Calculated properties

Calculations on hafnium-site titanium ($\mathrm{Ti_{Hf}}$) in polar orthorhombic hafnium(IV) oxide (space group Pca2$_{1}$) (charge -1, spin 1/2, about C1 symmetry, nucleus: O with 2 Hf at 2.02 to 2.10 Å and 1 Ti at 2.10 Å, 2.1 Å from the atom with the most spin) with r2SCAN on HSE06 geometries (remark: the electron may be partly the host's own; in a test radical the isotropic part was over 25% off the all-electron value) yield a ¹⁷O hyperfine coupling (A$_{xx}$ + A$_{yy}$ + A$_{zz}$)/3 of 1.82 MHz and a ¹⁷O anisotropic HFCC A$_{aniso}$ (A∥ = A$_{iso}$ + 2A_aniso) of -1.47 MHz.

With harmonic transition-state theory on RPBE//rev-vdW-DF2, we obtain for the surface reaction HCOOH* → COOH* + H* over Ru(10$\bar{1}$5) at a Me-amd coverage of 2.4 per nm² (1.69 nm² cell, Me-amd: N,N'-dimethylacetamidinate) (remark: any barrier to entering the layer is left out; no saddle, as the path falls straight to the products) a base-10 logarithm of the reaction probability per incident gas molecule at 300 °C, if not blocked by the layer of -8.5.

Calculations on the decomposition of MoF$_{6}$* to MoF$_{5}$* + F* over silicon-terminated tetragonal MoSi$_{2}$(112) with preadsorbed iodine (4.8 atoms/nm²) (simulation cell of 1.24 nm² in the surface plane) with harmonic transition-state theory on RPBE//rev-vdW-DF2 (remark: the surface itself rearranges; the layer rearranges into a higher form than its reference, and a lower one may exist; any barrier to entering the layer is left out; may be too fast, as any rise to the separated fragments isn't counted) yield a base-10 logarithm of the reaction probability per incident gas molecule at 300 °C, if not blocked by the layer of -8.7.

Calculations on gaseous GaI2 (name: gallium diiodide) with G0W0@ωB97X-D3(BJ)//ωB97X-D3(BJ) (remark: not checked against measurements) yield an ionization energy of occupied level 7, counted from the highest, degenerate levels grouped of 11.5 eV, an ionization energy of occupied level 8, counted from the highest, degenerate levels grouped of 13.7 eV, an ionization energy of occupied level 9, counted from the highest, degenerate levels grouped of 14.4 eV, an ionization energy of occupied level 10, counted from the highest, degenerate levels grouped of 21.1 eV, an ionization energy of occupied level 11, counted from the highest, degenerate levels grouped of 21.5 eV and an ionization energy of occupied level 12, counted from the highest, degenerate levels grouped of 27.3 eV.

Calculations on an O atom (bonded to 3 Ga; 3.61 Å from the defect) at interstitial H (charge +1; as a hydroxyl; nearest metals Ga at 2.4 Å, Ga at 2.7 Å, Ga at 3.1 Å, Ga at 3.3 Å and Ga at 3.3 Å) in Ga$_{2}$O$_{3}$ in the amorphous state with r2SCAN (remark: such values missed their lab check; a learned potential made the glass) yield a ¹⁷O C_Q of 6.22 MHz and an asymmetry η$_{Q}$ of the quadrupole coupling tensor of 0.06.

Calculations on an additional F atom in a-Ta$_{4}$N (in a single cell, highest saddle point of the easiest unbounded migration path, Ta neighbours at 2.11, 2.15, 2.25, 2.34 Å, ZPE-uncorrected) with r2SCAN (remark: not checked against measurements; for H in metallic glasses such barriers are mostly above the measured ones; a learned potential made the glass) yield an activation energy for permeation per atom relative to F$_{2}$ gas of -1.02 eV and a diffusion barrier of 2.51 eV.

Calculations on the reaction N(surface) + 3 HF(g) → 3 F(surface) + NH3(g) on AlN(0001), with three F for every four top Al atoms, after replacing 2.0 N per nm² by 3 F each (1.00 nm² cell) with HSE06//r2SCAN+rVV10 (remark: not checked against measurements; a rebuilt layer, which a real surface needn't reach; the polar slab has an unscreened field) yield a mean energy change of the reaction on going from zero to this coverage of -4.12 eV and an incremental reaction energy, averaged from 1.0 per nm² up to this coverage of -4.36 eV.

With r2SCAN+rVV10//rev-vdW-DF2, we obtain for the reaction HfCpNCl* → HfNCl* + (Cp)* on Hf/N-terminated HfN(100) (remark: this method puts whole depositions too far uphill) a reaction energy with each species adsorbed separately of 0.44 eV.

With transition-state theory on RPBE with r2SCAN+rVV10's prefactor, we obtain for a single Cr adatom at an A step (with a square microfacet) of Cu(111) (remark: the same calculation in r2SCAN+rVV10 missed its lab check on barriers) a hop frequency per pathway along the bottom of the step at 25 °C of 1.2e+09 s⁻¹, a hop frequency per pathway along the bottom of the step at 100 °C of 5.9e+09 s⁻¹, a hop frequency per pathway along the bottom of the step at 250 °C of 3.5e+10 s⁻¹ and a hop frequency per pathway along the bottom of the step at 400 °C of 9.5e+10 s⁻¹.

With HSE06 on r2SCAN geometries, we obtain for crystalline InGaZnO$_{4}$ (R3m) at a substitutional Re doping level of 1.4×10²¹/cm³ (Ga-site fraction 11.1%) (host crystal with unmixed Ga and Zn layers at its undoped r2SCAN lattice constants, regularly spaced neutral dopants on sites with mirror symmetry only, without spin-orbit effects) (remark: not checked against measurements; another form is close in energy, and other methods may prefer it) a theoretical ⟨E$_{IB}$⟩ − E$_{V}$ of the lowest majority-spin gap impurity band of 1.41 eV, a theoretical bottom of the lowest majority-spin impurity band in the gap, above the valence band edge of 1.39 eV, a theoretical upper edge of the lowest majority-spin in-gap impurity band above the VBM of 1.41 eV, an occupation of the lowest majority-spin impurity-derived band between the VBM and CBM of 100 %, a share on Re of the lowest majority-spin impurity band in the gap of 66 % and a Re-neighbor share of the lowest majority-spin in-gap impurity band of 22 %.

With LDA, we obtain for N-doped Pca2₁ HfO$_{2}$ with N substituting on 3.12% of the anion sublattice and compensating O vacancies on 1.56% of O sites ((001) film, -2% biaxial strain, Hf$_{32}$O$_{61}$N$_{2}$ supercell, uniform switching with polar and spacer layers exchanging roles) (remark: not checked against measurements) a ferroelectric switching energy barrier of 81.5 meV per formula unit, a ΔE(reversed − initial), same dopant site occupancy of 41.0 meV per formula unit and a spontaneous polarisation along c, taken as half the switched charge of 59.7 μC cm⁻².

With r2SCAN, we obtain for He migration by the interstitial mechanism in ZrSi2 (space group Cmcm) (at the highest saddle for diffusion within the (010) plane, He next to 1 Zr and 2 Si, host Si displaced off the lattice sites) a net Bader charge of helium of -0.12 e and a V$_{Bader}$(He) of 4.7 Å3.

With r2SCAN+rVV10, we obtain for the reaction O-Sn(iPr)(NMe2)2* + NH3 → O-Sn(iPr)(NH2)(NMe2)* + HNMe2 (co-reactant's ligand exchange; following O-H* + Sn(iPr)(NMe2)3 → O-Sn(iPr)(NMe2)2* + HNMe2; the grafted Sn is bonded to one O of the surface) on hydroxylated α-cristobalite SiO$_{2}$(101) (single silanols, 4.9 OH/nm²) (periodic cell with a 1.63 nm² cross section) (remark: this method missed its lab check on barriers; a higher saddle may lie on the way; a lower path may exist; the saddle covers only part of the step) a reaction barrier with respect to the adsorbed initial state of 0.48 eV, an E$_{TS}$ relative to the separated reactants of -0.19 eV, an activation barrier for the reverse reaction, starting from the adsorbed products of 0.12 eV and an overall E$_{a}$ (max. rise from any state to a later state, incl. desorption) of 0.88 eV.

With TASK on r2SCAN geometries, we obtain for GaSb (F-43m) with Hg on 3.12% of the Ga sites (5.5×10²⁰ cm⁻³) (periodic array of neutral dopants, at the undoped r2SCAN+rVV10 lattice, no spin-orbit coupling) (remark: the same calculation in HSE06 missed its lab check) a theoretical E$_{g}$(charged) − E$_{g}$(neutral) for the undoped host with as many holes in jellium of 0.001 eV, a blue shift of the absorption edge of the undoped host at the same hole concentration in jellium of 0.505 eV, an optical effective mass for the same hole doping modelled by a uniform neutralising background instead of dopants of 0.307 mₑ and an unscreened Drude plasma frequency of the pure host with equivalent jellium-compensated hole doping of 1.57 eV.

With r2SCAN with semicore states, we obtain for an O atom (bonded to 2 In and 1 Zn at 1.97 to 2.08 Å) in a-In-Zn-O (cation ratio In:Zn = 1:1) (melt-quench model no. 5, without defects) (remark: such values missed their lab check; a learned potential made the glass) a ¹⁷O C_Q of 2.66 MHz.

Calculations on a hydroxyl's O at interstitial H (charge -1; with two electrons trapped on metals) in amorphous indium gallium zinc oxide with an atomic ratio of In:Ga:Zn = 3:1:1 with LAK on r2SCAN geometries (remark: such values missed their lab check; a learned potential made the glass; most sites may ionize in a larger cell; some sites aren't minima in HSE06; most sites include a lasting rearrangement of the glass; most sites are probably less stable than at charge +1) yield an absolute value of C_Q(¹⁷O), averaged over 33 sites of 5.69 MHz, a ¹⁷O C_Q magnitude (min of 33 sites) of 2.98 MHz, a max abs(C_Q) of ¹⁷O over 33 sites of 7.18 MHz, a variability (1 SD) in the magnitude of the ¹⁷O QCC (C_Q) across 33 sites of 1.16 MHz, a mean absolute value of C_Q(O-17) over the 9 sites bonded to 2 In of 6.05 MHz and an absolute value of C_Q(¹⁷O), averaged over the 10 sites with 2 In + 1 Zn coordination of 5.60 MHz.

Calculations on an interstitial H atom near the interface of a SiO$_{2}$ layer on Si(110) (4.4 Å from interface 1 in a-SiO$_{2}$, bonded to 1 O for q = +1 and to 1 Si for q = -1) with TASK (remark: one site in one model; shallow levels aren't counted; its rebonding leaves an atom further out short of a bond) yield a most stable charge state over the full Si bandgap of -1 e.

Calculations on the magnesium–lithium complex ($\mathrm{Mg_{Zn}}$–$\mathrm{Li_{Zn}}$) in B4 zinc monoxide (charge 0, spin 1/2, about Cs symmetry, nucleus: O with 4 Zn at 1.95 to 1.99 Å, 3.05 Å from the atom with the most spin, mean of 2 alike) with HSE06 yield a local p-channel spin population (PAW-sphere projection) of 0.041 electrons.

Calculations on W on Hf's site next to interstitial H in HfZrO4 (space group Pc) (polar orthorhombic phase, Hf and Zr in alternate (001) planes, charge 0, C1 symmetry, local vibrational mode: the 2nd highest of 3) with PBEsol at r2SCAN's lattice yield a harmonic wavenumber ν̃ of 1204 cm⁻¹.

With r2SCAN+rVV10, we obtain for a short-circuited Rh(111)/HfO$_{2}$(001)/Rh(111) capacitor with a polar Pca2_1 film (single-domain film of 8 cation layers, sharp interfaces, fcc Rh electrodes strained to the film lattice, P relative to cubic fluorite) (remark: this method missed its lab check; the electrode is strained by up to 5.8%; includes any change in the interface's bonding) an electron barrier change ΔΦ$_{n}$ upon polarization switching (away from the electrode minus toward it) of -0.70 eV and an eff. screening length of -0.050 Å.

Calculations on Cu on Ge's site in rutile GeO2 (space group P42/mnm) (charge +1, spin 2, about C2v symmetry, nucleus: O with 3 Ge at 1.89 to 1.90 Å, 3.43 Å from the atom with the most spin, mean of 4 alike) with r2SCAN on HSE06 geometries (remark: not a gapped ground state in this method; in a test radical the isotropic part was over 25% off the all-electron value) yield a ¹⁷O hyperfine coupling (A$_{xx}$ + A$_{yy}$ + A$_{zz}$)/3 of -1.03 MHz and a ¹⁷O anisotropic HFCC A$_{aniso}$ (A∥ = A$_{iso}$ + 2A_aniso) of -1.93 MHz.

Calculations on the surface reaction CH$_{3}$CH$_{2}$OH* → CH$_{2}$CH$_{2}$OH* + H* over Rh(111) at a Me-amd coverage of 2.5 per nm² (1.57 nm² cell, Me-amd: N,N'-dimethylacetamidinate) with harmonic transition-state theory on r2SCAN+rVV10//rev-vdW-DF2 (remark: the same calculation in rev-vdW-DF2 missed its lab check on clean surfaces' barriers; the slab's lower magnetic state isn't used) yield a log10 k$_{f}$(200 °C) in s⁻¹ of 5.2, a log10 k$_{f}$(300 °C) in s⁻¹ of 6.4, a log10 k$_{f}$(400 °C) in s⁻¹ of 7.3 and a lg(k$_{rev}$/s⁻¹) at 300 °C, site-normalised, unit coverages of 6.9.

Calculations on Si on Ti's site (0.5 Å outside the electrode's outer plane; nearest its centre are Si at 0.0 Å, O at 1.7 Å and N at 1.8 Å) in a stack of (010)-oriented monoclinic HfO$_{2}$ between two (001)-oriented TiN electrodes with PBEsol on r2SCAN geometries (remark: atoms' shifts narrowly missed their lab check; one small model of the interface; the stack has a lower, rebuilt form) yield a defect-induced initial-state Ti 2p CLS of a single atom at 2.9 Å from the centre of the defect of -0.03 eV, a defect-induced initial-state Ti 2p CLS of a single atom at 3.1 Å from the centre of the defect of 0.09 eV, a defect-induced initial-state O 1s CLS of a single atom at 3.1 Å from the centre of the defect of 0.04 eV, a defect-induced initial-state Ti 2p CLS of a single atom at 3.2 Å from the centre of the defect of 0.06 eV, a defect-induced Ti 2p BE shift without final-state effects (one atom 3.3 Å from the defect center, lower signed value of the 2 site types there) of -0.04 eV and a defect-induced Ti 2p XPS binding energy shift in the initial-state approximation, averaged over the 2 atoms forming the higher-valued of 2 sets located 3.3 Å from the center of the defect of 0.04 eV.

With PBEsol, we obtain for wurtzite ZnO with 8.33% Cd on the cation sublattice ((0001) growth plane, -1% biaxial strain, disorder represented by a single quasi-random Zn$_{44}$Cd$_{4}$O$_{48}$ supercell) (remark: not checked against measurements) an a-axis length of 3.227 Å and a unit-cell dimension along the c axis of 5.306 Å.

With HISS, we obtain for an interfacial In dangling bond backed by two P and one O, with F added, in Al$_{2}$O$_{3}$ on In-terminated InP(001) (0.3 Å inside InP from interface 2, where its bottom cation-terminated (001) surface meets Al$_{2}$O$_{3}$) (remark: one site in one model; the defect moves or rebonds away from this site; the site was built around H, so may be tight; a lower structure may be missing; the passivant also bonds to other atoms; not checked against measurements) an energy released on binding a free F atom when E$_{F}$ lies at the top of the InP valence band of 3.80 eV, a BE w.r.t. free F atom (positive = bound, midgap E$_{F}$ in InP) of 4.65 eV and an energy cost of removing the bound F as a free atom with E$_{F}$ at the conduction band edge of InP of 5.50 eV.

Calculations on a C atom (in C2H5O; bonded to 3 H and C) of reacted EtOH (split into C2H5O (on Zr) and H (on O)) on bare monoclinic-phase ZrO$_{2}$ (001) substrate (adsorbate coverage of 0.93 per nm²) with r2SCAN on r2SCAN+rVV10 geometries (remark: the surface is metastable, as it has a lower form; other products may be lower) yield a ground-state Bader charge of C of 0.00 e, a C Bader charge (core-hole state, incl. hole charge) of -1.12 e and a core-hole-induced increase in the adsorbate's Bader electron count (overestimates CT) of 0.13.

Calculations on an O atom (bonded to 1 Ga and 2 Zn; 3.63 Å from the defect) at an O vacancy holding one H (charge +1; as H on metal; the missing O was bonded to 1 Ga and 3 Zn; nearest metals Ga at 1.7 Å, Zn at 2.0 Å, Zn at 2.3 Å, Zn at 2.4 Å and Zn at 3.4 Å) in a-Ga-Zn-O (cation ratio Ga:Zn = 1:5) with r2SCAN (remark: such values missed their lab check; a learned potential made the glass) yield a ¹⁷O C_Q of 5.05 MHz and an asymmetry η$_{Q}$ of the quadrupole coupling tensor of 0.66.

With r2SCAN, we obtain for La on Ca's site next to La on Ca's site in CaF2 (space group Fm-3m) (in its lowest form at each charge) (remark: the supercell may bias an open shell's anisotropy; not checked against measurements) a min. slope of formation energy vs. (001) biaxial tensile strain across orientational variants of the defect, q = +1, E$_{F}$ = VBM of -193 meV/%, a maximum dE_f/dε over defect orientations for biaxial tensile strain in the (001) plane, q = +1, E$_{F}$ at the VBM of -148 meV/%, a dE_f/dε for uniaxial stress ∥ [110] (ε > 0 in tension, q = +1, E$_{F}$ = E$_{VBM}$, min. over orientations) of -53 meV/% and a maximum strain derivative of the defect formation energy over orientations, uniaxial tension along [110], charge state +1, Fermi level at the VBM of -25 meV/%.

With r2SCAN+rVV10, we obtain for polar orthorhombic (Pca21) HfO2 with La on 3.12% of the cation sites, Y on 3.12% of the cation sites and compensating vacancies on 1.56% of the O sites (stress-free, one quasi-random Hf30LaYO63 cell) a tr(ε^S)/3 (static, relative) of 21.4, a static k value along the long a-axis at fixed strain of 19.3, a constant-strain static dielectric constant, b-axis component of 22.4 and a clamped static relative permittivity along the polar axis c of 22.5.

With B2GP-PLYP-D3(BJ)//ωB97X-D3(BJ), we obtain for the gas-phase dipolar dissociation WF$_{5}$(NiPr$_{2}$) + e⁻ → WF$_{5}$⁻ + NiPr$_{2}$⁺ (rearranged) + e⁻ (remark: not checked against measurements) a thermochemical threshold at 0 K of 5.65 eV.

With HSE06, we obtain for the copper–carbon complex ($\mathrm{Cu_{i}}$–$\mathrm{C_{O}}$) in alpha-aluminum(III) oxide (charge 0, spin 1/2, about C1 symmetry, nucleus: O with 4 Al at 1.88 to 2.14 Å and 1 Cu at 2.10 Å, 2.1 Å from the atom with the most spin) a smallest-magnitude principal value of the ¹⁷O hyperfine tensor of -10.4 MHz, a ¹⁷O HFC principal value A$_{ii}$ (second largest in magnitude) of -10.6 MHz, a principal component of A(¹⁷O) with the largest absolute value of -27.1 MHz and a core contribution to the ¹⁷O Fermi contact term of 4.04 MHz.

Calculations on the bond scission of adsorbed CCHCHCO that gives CCHCHC* and O* on iridium (100) with rev-vdW-DF2 yield a r(C···O) of the scissile bond in the transition structure of 2.13 Å, an abs(ν$_{imag}$) at the TS, rigid slab of 297 cm⁻¹, a transition-state net Bader charge of the adsorbate of -1.14 e and a zero-point energy correction to the forward activation energy of -0.07 eV.